* As-vacancy defect close to the Al2O3-on-InAs(001) interface (InAs termination: In), 2.0 Å deep in InAs, from interface 1 at its cation-terminated top (001) face bordering Al2O3: r2SCAN (remark: one site in one model; shallow levels aren't counted; a nearby site is lower; a lower state of another sort isn't counted; includes a wider rearrangement of the stack; the defect moves or rebonds away from this site) stable charge state across the InAs band gap 1 e